DFT results

| Crystal | Symmetry | System | Theory | Remark | Result |
|---|---|---|---|---|---|
| grain boundary diffusion of Fe along the Σ7 (321)[1̄11] symmetric tilt boundary in fcc Al | - | - | r2SCAN | this method missed its lab check | migration barrier of the Fe interstitial or interstitialcy (along [-111]) 1.58 eV; migration barrier of the Fe interstitial or interstitialcy (along [1-45]) 1.58 eV |
| Ge(110), with one H on each top Ge atom, after replacing 6.6 H per nm² by Cl | - | 1.36 nm² cell | r2SCAN+rVV10 | - | mean Bader charge before the modification (surface Ge bonded to 1 Cl of the added atoms) 0.31 e; mean Bader charge after the modification (surface Ge bonded to 1 Cl of the added atoms) 0.49 e; mean length of the intact back bonds to Ge before the modification (surface Ge bonded to 1 Cl of the added atoms) 2.433 Å; mean length of the intact back bonds to Ge after the modification (surface Ge bonded to 1 Cl of the added atoms) 2.425 Å |
| zinc-blende GaP | F-43m | Cr on Ga's site, charge 0, spin 3/2, about C3v symmetry, nucleus: Cr with 4 P at 2.36 to 2.38 Å, part of the defect and with the most spin | PBEsol on HSE06 geometries | not checked against measurements | quadrupole coupling eQVzz/h of ⁵³Cr 26.8 MHz |
| F_O in amorphous In-Ga-Zn-O (In:Ga:Zn = 2:1:1) | - | mean over sites | HSE06 + transition-state theory with r2SCAN prefactors | a learned potential made the glass; not checked against measurements; a lower hop is often missed; one hop doesn't show how mobile it is | log10 of the lowest-barrier hop's rate per second (charge +1, F moves to another place, at 100 °C) -11.6; log10 of the lowest-barrier hop's rate per second (charge +1, F moves to another place, at 250 °C) -4.4; log10 of the lowest-barrier hop's rate per second (charge +1, F moves to another place, at 400 °C) -0.4 |
| otherwise H-covered 4H-SiC(0001) with bilayer steps | - | reaction H(g) + CH3* → CH4(g) (abstraction by a radical) at a surface C atom at a step's edge, a neighbouring C bears H, 2.62 nm² cell | transition-state theory on RPBE//r2SCAN+rVV10 | r2SCAN+rVV10 missed its lab check on barriers | log10 of the rate of crossing the barrier in s⁻¹ (from the gas at 1 Torr, per free site, 1100 °C) 1.9; log10 of the rate of crossing the barrier in s⁻¹ (from the gas at 1 Torr, per free site, 1350 °C) 2.4; log10 of the rate of crossing the barrier in s⁻¹ (from the gas at 1 Torr, per free site, 1600 °C) 2.9 |
| monoclinic HfO2 | P21/c | Sn on Hf's site next to interstitial Cu, in its lowest form at each charge | HSE06 | not checked against measurements | change in formation energy at a hydrostatic volume change of -1.5% (charge +1, Fermi level at the valence band top) 125 meV; change in formation energy at a hydrostatic volume change of +1.5% (charge +1, Fermi level at the valence band top) -152 meV; change in formation energy at -2% biaxial strain in the (001) plane (charge +1, Fermi level at the valence band top) 63 meV; change in formation energy at +2% biaxial strain in the (001) plane (charge +1, Fermi level at the valence band top) -153 meV; change in formation energy at -1% strain under uniaxial stress along [100] (charge +1, Fermi level at the valence band top) 11 meV; change in formation energy at +1% strain under uniaxial stress along [100] (charge +1, Fermi level at the valence band top) -12 meV |
| wurtzite GaN | - | B on the Ga site adjacent to Zn on the Ga site, charge -1 | r2SCAN | such values missed their lab check, which had only other elements | initial-state Ga 2p binding-energy shift from the perfect crystal (one atom 2.6 Å from the defect's centre) -0.36 eV; initial-state Ga 2p binding-energy shift from the perfect crystal (mean over 2 atoms 2.7 Å from the defect's centre, the lower in value of 2 sorts there) -0.41 eV; initial-state Ga 2p binding-energy shift from the perfect crystal (one atom 2.7 Å from the defect's centre, the higher in value of 2 sorts there) -0.36 eV; initial-state Ga 2p binding-energy shift from the perfect crystal (mean over 2 atoms 3.6 Å from the defect's centre) -0.48 eV; initial-state Ga 2p binding-energy shift from the perfect crystal (mean over 3 atoms 4.1 Å from the defect's centre) -0.20 eV; initial-state Ga 2p binding-energy shift from the perfect crystal (one atom 4.2 Å from the defect's centre) -0.49 eV |
| reaction Ir(cod)(Cp)* → Ir(cyclo[CCH2CH2CHCHCH2CH2CH])(Cp)* + H* on Ir(111) precovered with 5.6 NH per nm² | - | 1.61 nm² cell, cod: 1,5-cyclooctadiene | harmonic transition-state theory on RPBE//rev-vdW-DF2 | the layer has a lower arrangement that the search missed; the layer rearranges into a higher form than its reference, and a lower one may exist; the search may have missed a lower arrangement of the layer; may be too fast, as any rise to the separated fragments isn't counted | log10 of the reaction probability per collision from the gas (300 °C, if the layer doesn't block it) -24.7 |